| Formula | Symmetry | Functional | Remark | Result |
|---|---|---|---|---|
| Ca₄RuIr₂ | C2/m | DFT-r2SCAN | - | density of states at the Fermi energy including spin-orbit interaction 0.27 per eV per atom; cohesive energy including spin-orbit coupling 4.19 eV/atom |
| Heusler Fe2TiSn | Fm-3m | DFT-r2SCAN | - | shear modulus 74.5 GPa; elastic modulus 188 GPa; Poisson's ratio σ 0.26; ρ 8.01 g/cm3; bulk modulus 132 GPa; universal anisotropy factor A_U 0.37 |
| CuAlCOCl4 | P-1 | r²SCAN+rVV10 | - | V_zz(Cu) -4.89 ×10²¹ V/m²; (V_xx − V_yy)/V_zz at the Cu site 0.20; unsigned quadrupole coupling constant (QCC) of Cu 26.0 MHz; highest Cu NQR frequency 13.1 MHz; V_zz(Al) -1.45 ×10²¹ V/m²; (V_xx − V_yy)/V_zz at the Al site 0.22 |
| ZrAuAl | Pnma | DFT-r2SCAN | - | avg. Bader vol. (Zr) 15.3 Å3; avg. Bader vol. (Au) 31.2 Å3; avg. Bader vol. (Al) 8.9 Å3 |
| K₃Ca₂PaTe₆ | C2/m | r²SCAN+rVV10 shifted to the HSE06 gap | - | RI (λ = 589 nm, ⊥ ab plane) 2.50; refractive index for 589 nm light polarised parallel to the b-axis 2.68; refractive index for 589 nm light polarised parallel to the a-axis 2.68 |
| LaRuH₅ | P2₁/m | DFT-r2SCAN | - | L* value 59; colour parameter a* -1; CIE 1976 b* coordinate -5; C* value in CIELAB color space 5 |
| Sc₃NiPt₂ | P4/mmm | DFT-r2SCAN | - | intraband plasma frequency 6.60 eV; v_F,rms 6.95 ×10⁵ m/s; resistivity–mean free path product (ρλ) 8.13 ×10⁻¹⁶ Ω m²; minimum plasma frequency 6.49 eV; largest principal value of ω_p 6.65 eV; product of bulk resistivity and mean free path (ρ_0λ) along the optimal axis 8.01 ×10⁻¹⁶ Ω m² |
| BaIr₆Al₁₂ | R-3m | DFT-r2SCAN | metallic, and in good metals electrons carry most of the heat | B/G 2.01; P-wave velocity V_P 5.01 km/s; shear wave velocity 2.74 km/s; average sound speed v_avg 3.06 km/s; Debye temperature θ_D 353 K; minimum lattice contribution to the thermal conductivity 0.88 W/(m K) |
| Mg₂Co₅B₄ | Fmmm | DFT-r2SCAN | - | ε_2 at 0.5 eV excluding the intraband (Drude) term 35; ε_2 at 0.75 eV excluding the intraband (Drude) term 31; ε_2 at 1 eV excluding the intraband (Drude) term 38; ε_2 at 1.25 eV excluding the intraband (Drude) term 30; ε_2 at 1.5 eV excluding the intraband (Drude) term 23; ε_2 at 2 eV excluding the intraband (Drude) term 17 |
| NaAuSiH₆ | P1 | r²SCAN+rVV10 | - | energy above the convex hull 72 meV/atom; E_coh 2.67 eV/atom; ρ 3.31 g/cm3; SOC-corrected formation energy -0.026 eV/atom |
| C₁₃H₈N₂OTe | C2 | r²SCAN+rVV10 | - | 2p-projected electron count per C site in the occupied bands 2.7; centroid of the occupied C 2p PDOS (E_VBM = 0) -4.96 eV; 1s-projected electron count per H site in the occupied bands 0.7; centroid of the occupied H 1s PDOS (E_VBM = 0) -5.91 eV; 2p-projected electron count per O site in the occupied bands 4.6; centroid of the occupied O 2p PDOS (E_VBM = 0) -3.36 eV |
| Sc₂Ru₃Si₄ | C2/c | DFT-r2SCAN | metallic, and in good metals electrons carry most of the heat | B/G 1.78; P-wave velocity V_P 7.09 km/s; shear wave velocity 4.02 km/s; average sound speed v_avg 4.46 km/s; Debye temperature θ_D 543 K; minimum lattice contribution to the thermal conductivity 1.4 W/(m K) |
| Sr2HgBiP | P21/m | DFT-HSE06 | - | computed minimum direct band gap 0.20 eV; computed band gap with SOC 0.13 eV; computed min. direct gap (incl. SOC) 0.13 eV |
| C₁₁H₁₉Cl₂NO₃RuS₂ | P-1 | r²SCAN+rVV10 shifted to the HSE06 gap | - | refractive index at 589 nm for light polarized at 31° to a 1.72; refractive index at 589 nm in a direction 56° from the b axis 1.91; principal refractive index at 589 nm (axis inclined 20° to c) 2.27 |
| HfTi₄N₆ | Cmcm | DFT-r2SCAN | - | d_NN(Ti–N) 1.97 Å; d_NN(Hf–N) 2.16 Å |
| CsReCl₄ | Ama2 | r²SCAN+rVV10 | - | avg. Bader vol. (Cs) 37.2 Å3; avg. Bader vol. (Re) 13.3 Å3; avg. Bader vol. (Cl) 28.8 Å3 |
| K₃PdIn₂O₆ | C2/m | DFT-r2SCAN | - | electron effective mass 16.00 mₑ |
| LiEuIrH₆ | F-43m | DFT-r2SCAN | - | energy above the convex hull 0.0 meV/atom; E_coh 3.39 eV/atom; ρ 6.33 g/cm3; SOC-corrected formation energy -0.623 eV/atom |
| Ag₂BiSbTe₄ | P2/m | r²SCAN+rVV10 | - | centroid of the occupied Sb 5s PDOS (E_F = 0) -9.05 eV; 5p-projected electron count per Sb site in the occupied bands 2.7; 5s-projected electron count per Te site in the occupied bands 1.9; centroid of the occupied Te 5s PDOS (E_F = 0) -11.37 eV; 5p-projected electron count per Te site in the occupied bands 4.5; centroid of the occupied Te 5p PDOS (E_F = 0) -2.97 eV |
| HfAgGe | I4/mmm | DFT-r2SCAN | - | average imaginary part of the interband relative permittivity (800–2500 nm) 24 |
| ZrPd₅ | Cmmm | DFT-r2SCAN | - | C_abs/V of a small sphere in water (400–700 nm) 11 μm²/μm³; C_abs/V of a small sphere in water (700–1350 nm) 4.6 μm²/μm³ |
| MgSeO₄ | Cmcm | DFT-r2SCAN | - | DOS effective mass m_d* of the conduction band 0.53 mₑ; effective DOS N_c (T = 300 K) 9.6e+18 cm^-3; energy separation to the next conduction band 1.23 eV; m_h* 2.4 mₑ; density of states effective mass of holes 3.2 mₑ; 300 K effective density of valence-band states N_V 1.4e+20 cm^-3 |
| Zr2Ni6Zn | C2/m | DFT-r2SCAN | - | E_form -0.40 eV/atom |
| ZnTaO₃ | P-1 | DFT-r2SCAN | - | B/G 3.33; P-wave velocity V_P 5.62 km/s; shear wave velocity 2.60 km/s; average sound speed v_avg 2.93 km/s; Debye temperature θ_D 365 K; minimum lattice contribution to the thermal conductivity 1.1 W/(m K) |
| ScInTe3 | Cmc21 | r²SCAN+rVV10 | - | stiffness coefficient c11 63.3 GPa; stiffness coefficient c12 13.5 GPa; stiffness coefficient c13 19.8 GPa; stiffness coefficient c22 34.1 GPa; stiffness coefficient c23 9.1 GPa; stiffness coefficient c33 74.3 GPa |
| Na₃NdEr₂S₆ | C2/m | DFT-r2SCAN | - | mean Bader charge on sodium atoms 0.87 e; mean Bader charge on neodymium atoms 1.95 e; mean Bader charge on erbium atoms 1.98 e; mean Bader charge on sulfur atoms -1.42 e |
| CaPd₂Sn₃ | C2/m | DFT-r2SCAN | - | electronic density of states at the Fermi level N(E_F) 0.32 per eV per atom |
| pyrochlore-type Sc₂Si₂O₇ | - | DFT-r2SCAN | - | B/G 1.62; P-wave velocity V_P 10.7 km/s; shear wave velocity 6.20 km/s; average sound speed v_avg 6.88 km/s; Debye temperature θ_D 981 K; minimum lattice contribution to the thermal conductivity 2.9 W/(m K) |
| Sr₂PbI₆ | C2/m | DFT-HSE06 | - | computed minimum direct band gap 3.74 eV; computed band gap with SOC 2.95 eV; computed min. direct gap (incl. SOC) 3.03 eV |
| Mg₂Ir₂Zn | P4/mbm | DFT-r2SCAN | - | ρλ product along the least favorable axis 22.7 ×10⁻¹⁶ Ω m²; spin polarization of the current 1 % |
| LaCuIn₄ | Cmcm | DFT-r2SCAN | - | stiffness coefficient c11 104 GPa; stiffness coefficient c12 37.7 GPa; stiffness coefficient c13 55.9 GPa; stiffness coefficient c22 107 GPa; stiffness coefficient c23 39.3 GPa; stiffness coefficient c33 101 GPa |
| TlCdBrCl₂ | Cmcm | r²SCAN+rVV10 | - | d_NN(Cd–Cl) 2.44 Å; d_NN(Cd–Br) 2.94 Å; d_NN(Tl–Cl) 3.17 Å |